First-principles data

r²SCAN on HSE06 geometries run on m-hafnium oxide, niobium dopant on a hafnium site complexed with a sulfur dopant on an oxygen site, charge 0, spin 1/2, on the O site with 3 Hf at a mean 2.08 Å, about C1 symmetry, nucleus: S with 1 Nb at 2.31 Å and 2 Hf at 2.38 to 2.53 Å, part of the defect, 2.31 Å from the atom with the most spin finished: net spin within the atom's Voronoi cell = 0.029 electrons
hybrid DFT (HSE06) run on 4H-silicon carbide, scandium dopant on a silicon site complexed with fluorine at an interstitial site, 4H polytype, charge -1, spin 1/2, on the quasi-cubic site of Si, about C1 symmetry, nucleus: Sc with 1 F at 2.11 Å and 4 C at 2.11 to 2.26 Å, part of the defect, 2.26 Å from the atom with the most spin (remark: this charge is never the stable one) finished: net spin within the atom's Voronoi cell = 0.095 electrons, net s-electron spin within the atom's projector augmented-wave sphere = 0.005 electrons, p-projected spin magnetization within the atom's PAW sphere = 0.027 electrons, d-projected spin magnetization within the atom's PAW sphere = 0.083 electrons